compound & space group & method & remark & highest zone-center phonon frequency with LO-TO splitting [cm-1] \\
\hline
cassiterite (tin dioxide) & - & r²SCANh & - & 783 \\
neodymium zirconate (Nd2Zr2O7) & Fd-3m & LDA & - & 758 \\
1T-vanadium diselenide & P-3m1 & r²SCAN+rVV10, harmonic & the same as without the splitting, since it is a metal in r²SCAN+rVV10 & 315 \\
covellite copper monosulfide & - & revPBE+D3 & the same as without the splitting, since it is a metal in revPBE+D3 & 465 \\
CuCrO2 & R-3m & revPBE & - & 678 \\
delafossite LaCuO2 & R-3m & B3LYP & - & 681 \\
zircon-type lutetium orthovanadate & - & r²SCAN+rVV10 & - & 978 \\
scheelite-type strontium molybdate & I4_1/a & r²SCAN+D3 & - & 921 \\